r2SCAN run on Si dangling bond (backed by two N and one O) with added H near the interface of Si4O5N2 on Si(001), z = 4.1 Å into amorphous Si4O5N2, with z = 0 at interface 1 (remark: one site in one model; a lower structure may be missing; not checked against measurements) finished: binding energy (positive if bound) relative to interstitial H 4.3 Å into the amorphous Si4O5N2 (Fermi level at the VBM of Si) = 1.59 eV, binding energy (positive if bound) relative to interstitial H 4.3 Å into the amorphous Si4O5N2 (Fermi level at mid-gap of Si) = 1.89 eV, binding energy (positive if bound) relative to interstitial H 4.3 Å into the amorphous Si4O5N2 (Fermi level at the CBM of Si) = 1.51 eV